rev-vdW-DF2 gives interstitial N in the subsurface of Sc-terminated ScSi(010) (axes c < a < b, the most weakly bound atom of an adsorbed layer of 10.3 N atoms/nm² (6 per cell), with the others left on the surface, most stable site 2.15 to 4.3 Å deep) (remark: a host atom moved far off its site) a largest displacement of a host atom (in the cell, from all its N atoms together) of 1.95 Å and a strain energy of the host lattice (in the cell, from all its N atoms together) of 5.40 eV. rev-vdW-DF2 gives subsurface interstitial F under the Rh(100) surface (the most weakly bound atom of an adsorbed layer of 10.4 F atoms/nm² (6 per cell), with the others left on the surface, most stable site 2.15 to 4.3 Å deep) a largest displacement of a host atom (in the cell, from all its F atoms together) of 0.52 Å and a strain energy of the host lattice (in the cell, from all its F atoms together) of 3.00 eV. rev-vdW-DF2 gives O adsorbed on Ru(10-10) (7 O* per cell, areal density 10.1 nm⁻², weakest-binding O at its minimum-energy site, other O* staying adsorbed) a largest displacement of a host atom (in the cell, from all its O atoms together) of 0.20 Å and a strain energy of the host lattice (in the cell, from all its O atoms together) of 0.95 eV. rev-vdW-DF2 gives interstitial H in the Mo(111) subsurface (weakest-bound H at 15.5 atoms/nm² (8/cell), most stable subsurface site at depth ≤ 2.15 Å, others still adsorbed) a largest displacement of a host atom (in the cell, from all its H atoms together) of 0.53 Å and a strain energy of the host lattice (in the cell, from all its H atoms together) of 1.36 eV. rev-vdW-DF2 gives subsurface S_i at the Ni-terminated δ-Ni$_2$Si(100) surface (with b < a < c, S loading of 1.9 atoms/nm², energetically preferred site 2.15 to 4.3 Å deep) (remark: a host atom moved far off its site; metastable, as a structure with a displaced host atom lies over 1 eV lower) a largest displacement of a host atom of 1.24 Å and a strain energy of the host lattice of 2.95 eV. rev-vdW-DF2 gives interstitial S in the subsurface region of the Si-terminated C49 TiSi$_2$(021) surface (axes a < c < b, 1.2 S atoms/nm², most stable site 2.37 to 4.73 Å deep) (remark: the real surface would probably be partly covered by its own adatoms; metastable, as a structure with a displaced host atom lies over 1 eV lower) a largest displacement of a host atom of 1.04 Å and a strain energy of the host lattice of 4.06 eV. rev-vdW-DF2 predicts that atomic P on the Al/Ni-terminated NiAl(110) surface (1.4 P atoms/nm², most stable site) has a largest displacement of a host atom of 0.27 Å and a strain energy of the host lattice of 0.29 eV. rev-vdW-DF2 gives the activated complex for fluorine diffusion into the silicon-terminated (110) face of Mo$_3$Si (weakest-bound atom of a 10.3 atoms/nm² F adlayer (7 per supercell), between its preferred adsorption site and its preferred subsurface site in the top 2.15 Å, others still adsorbed) (remark: the saddle leads to a state with another adatom moved) a largest displacement of a host atom (in the cell, from all its F atoms together) of 0.40 Å and a strain energy of the host lattice (in the cell, from all its F atoms together) of 3.59 eV.